Simulation summary

KPt4Ge4 (I422) / r²SCAN / interband contribution to ε_2 at 0.5 eV 13 / interband contribution to ε_2 at 0.75 eV 10 / interband contribution to ε_2 at 1 eV 12 / interband contribution to ε_2 at 1.25 eV 10 / interband contribution to ε_2 at 1.5 eV 10 / interband contribution to ε_2 at 2 eV 16